Calculations on Ba2Pd3AuSn4 (P-4m2) with r2SCAN yield a states at Fermi level with spin-orbit coupling of 0.50 per eV per atom.
Calculations on TlCeNiSe3 (P21/m) with r2SCAN+rVV10 yield a formation energy of -1.09 eV/atom.